Q: What does DFT (r2SCAN) give for the (10-17) surface of Ta6WFe6 in R-3m?
A: The work function is 4.07 eV.

Q: What does DFT (r2SCAN) give for the (31-1) surface of monoclinic W4IrB4 in C2/m, monoclinic?
A: The surface energy is 2.46 J/m².

Q: What does r²SCAN+rVV10 give for cubic K2AgSbTe3 in P213, cubic?
A: The net moment is 0.00 μB per atom.

Task: estimate the hybrid DFT (HSE06) result for monoclinic Ba2SrWO6 in C2/m, monoclinic.
Answer: computed band gap 4.32 eV

Task: estimate the DFT (r2SCAN) result for orthorhombic Pb5Tc2O12 in Cmcm, orthorhombic.
Answer: computed band gap 1.52 eV

Task: estimate the hybrid DFT (HSE06) result for Ba8ZnB6N12 in Fd-3m.
Answer: net moment 0.00 μB per atom

Q: What does DFT (r2SCAN) give for Hf2Si3As in Amm2?
A: The net moment is 0.00 μB per atom.

Task: estimate the r²SCAN+rVV10 result for Ag2Al2Te3S in C2.
Answer: density 5.14 g/cm³, energy above competing phases 37 meV/atom and cohesive energy 3.55 eV/atom